Formula & System & Method & Remark & Result \\
\hline
1L-MoSe$_2$/1L-WSe$_2$/1L-MoSe$_2$ (AbA CaC AcA from the bottom) & registry given bottom first, anions in caps, strained to a shared lattice constant a & rev-vdW-DF2 with spin-orbit coupling & not checked against measurements & valence-band maximum (VBM) at K vs. vacuum above the slab -5.144 eV; fraction of the VBM state localized on layer 1 from the bottom 0.00 %; fraction of the VBM state localized on layer 2 from the bottom 98 %; fraction of the VBM state localized on layer 3 from the bottom 2 %; energy of the conduction band bottom at 0.56 of the Γ-to-K line with the top-side vacuum level set to zero -4.195 eV; layer 1 contribution to the CBM (layers counted from the bottom) 22 % \\
a 6-layer stack of MoS2 in AbA BcB AbA BcB AbA BcB stacking & sites lettered from the bottom, anions in capitals & rev-vdW-DF2 with spin-orbit coupling & not checked against measurements & valence-band maximum (VBM) at Γ vs. vacuum above the slab -5.537 eV; fraction of the VBM state localized on layer 1 from the bottom 4 %; fraction of the VBM state localized on layer 2 from the bottom 18 %; fraction of the VBM state localized on layer 3 from the bottom 28 %; fraction of the VBM state localized on layer 4 from the bottom 31 %; fraction of the VBM state localized on layer 5 from the bottom 16 % \\
antiparallel bilayer of MoSe2 in AbA CbC stacking & stacking written from the bottom layer up, anion sites capitalized & rev-vdW-DF2 with spin-orbit coupling & not checked against measurements & valence-band maximum (VBM) at Γ vs. vacuum above the slab -5.386 eV; fraction of the VBM state localized on layer 1 from the bottom 50 %; fraction of the VBM state localized on layer 2 from the bottom 50 %; energy of the conduction band bottom at 0.56 of the Γ-to-K line with the top-side vacuum level set to zero -4.147 eV; layer 1 contribution to the CBM (layers counted from the bottom) 50 %; layer 2 contribution to the CBM (layers counted from the bottom) 50 % \\
a bilayer of H-MoSTe (S-Mo-Te from the bottom) on MoSe2 in AbA CaC stacking & sites lettered from the bottom, anions in capitals, strained to a common lattice & LDA & not checked against measurements & E$_{VBM}$ − E$_{vac}$ (top side) -3.806 eV; conduction band edge E$_c$ relative to the vacuum level on the upper side -3.550 eV \\